compound & space group & functional & remark & result \\
\hline
SnHgCu2S2Se2 & Ama2 & optPBE-vdW & doubtful: it includes the strain energy of another functional's geometry & relative energy vs. Fmm2 ordering 14.71 meV/atom \\
LiK2As & Cmcm & WC & - & reciprocal of the direction-averaged inverse hole effective mass 2.081 mₑ \\
C3H6CrN2O6 & P21/m & HSE06 & doubtful: it includes the strain energy of another functional's geometry & formation energy per atom -0.38 eV per atom \\
IrPtAg2Al4 & P4mm & WC & - & density of states N(E) averaged over approximately EF ± 0.2 eV 0.312 states/eV per atom \\